compound	system	method	spin population summed over all Hf atoms [electrons]	spin population summed over all O atoms [electrons]
m-HfO₂	oxygen–hafnium divacancy (VO–VHf), charge state -3, total spin 1/2, O site with CN = 3 (avg. O–Hf 2.08 Å), point group ≈ C1	HSE06	0.69	0.31